First-principles data

barium iron oxide (BaFeO3) (R3m) | r2SCAN | calculated least direct gap: 0.85 eV
Na3B3O4(OH)4 (Cc) | HSE06 | calculated band gap: 6.79 eV